Task: estimate the r²SCAN result for Pd on Al's site in Ga7AlAs8 [F-43m] (an ordered alloy).
Answer: nearest-neighbour Pd–As distance, charge state 0 2.42 Å, magnitude of the Pd displacement from its lattice site for defect charge 0 0.03 Å, nearest-neighbour Pd–As distance, charge state -1 2.44 Å, magnitude of the Pd displacement from its lattice site for defect charge -1 0.05 Å, nearest-neighbour Pd–As distance, charge state -2 2.42 Å and magnitude of the Pd displacement from its lattice site for defect charge -2 0.06 Å